Compound	Space group	Functional	ΔE<sub>mix</sub> vs. Imma ZnScAlO<sub>4</sub> and Imma ZnInAlO<sub>4</sub> [meV per atom]
Zn<sub>2</sub>ScInAl<sub>2</sub>O<sub>8</sub>	C2/m	r2SCAN+rVV10	5.639